DFT results

clean (100) surface of germanium with p(2×2) ordering of buckled dimers, surface Ge atom (bonded to 2 Ge, and to N of the adsorbate; 0.7 Å below the adsorbate-free surface's top heavy atom) beside reacted NH (inserted into a surface Ge-Ge bond), surface coverage 0.78 nm⁻² by r2SCAN on r2SCAN+rVV10 geometries (remark: other products may be lower; less sure, as electrons probably drifted into a level that the hole pulls down) → Bader charge of Ge (with the core hole, counting its charge) 0.43 e
F-exchanged α-quartz SiO₂(0001) (9.7 geminal silanols per nm², 6.3 OH→F exchanges per nm²), one impact of a neutral 25 eV Ar atom, incident along the normal, aimed at a point 0.1 Å from the highest Si atom, on a line that passes 1.10 Å from F 0.1 Å above the top and 1.50 Å from O 0.4 Å below the top, slab at 0 K, depths below the host's highest atom, negative above it by r2SCAN molecular dynamics (remark: one trajectory, not a mean) → distance from the projectile to its nearest atom (at 1.2 fs) 3.24 Å, distance from the projectile to its nearest atom (at 7.1 fs) 2.64 Å, distance from the projectile to its nearest atom (at 13 fs) 2.09 Å, distance from the projectile to its nearest atom (at 20.4 fs) 1.73 Å, distance from the projectile to its nearest atom (at 30.4 fs) 1.73 Å, distance from the projectile to its nearest atom (at 54.1 fs) 2.18 Å
amorphous oxide with a metal composition of In:Ga:Zn = 2:3:1, H atom (neighbours Ga at 1.52 Å (which has 3 O), In at 2.14 Å (5 O); nearest O at 2.40 and 2.44 Å; H at 2.24 Å) at an O vacancy holding two H (charge 0; as two H on metals; the missing O was bonded to 2 In and 2 Ga; nearest metals Ga at 2.2 Å, In at 2.3 Å, In at 2.4 Å, Ga at 2.5 Å and In at 3.4 Å) by LAK on r2SCAN geometries (remark: such values missed their lab check, which had only other elements; a learned potential made the glass) → quadrupole coupling C_Q of ²H 0.112 MHz, field-gradient asymmetry η 0.06
CoSi₂(111) (bare, Si-Co-Si termination), Ti atom (in I3Ti; bonded to 3 I, and to 4 Si and 3 Co of the surface) of reacted TiI4 (split into I3Ti (on Co and Si) and I (on Co and Si)), surface coverage 0.91 nm⁻² by PBEsol ΔSCF on r2SCAN+rVV10 geometries (remark: not checked against measurements; other products may be lower; less sure for a transition metal in a compound) → core-level Ti 2p3/2 binding-energy shift (relative to Ti bonded to 4 I in gaseous titanium tetraiodide, after adding the adsorbate-free surface's work function) -3.39 eV